Within transition-state theory on rev-vdW-DF2//r²SCAN+rVV10 (no better than guessing on published processes), the initial uptake of methoxo(methyl)bis(methylcyclopentadienyl)hafnium after the inhibitor 3-hexyne (100 Pa; a full layer wherever it stays) on clean (110) surface of tungsten in comparison with amorphous SiO2 bearing 4.1 OH per square nanometer (precursor at 10 Pa) (remark: this method missed its lab check on sticking probabilities; first steps on ideal surfaces, not a film's selectivity; one patch of a glass that a learned potential made; the reference surface relaxed to a lower form; the slab has a lower form; this approach missed its lab check on selectivity; uptake on W(110) is rough) is found to have a log10(R_W(110)/R_SiO2) for uptake at 150 °C of -22.9, a log10(R_W(110)/R_SiO2) for uptake at 250 °C of -19.2 and a log10(R_W(110)/R_SiO2) for uptake at 350 °C of -16.2.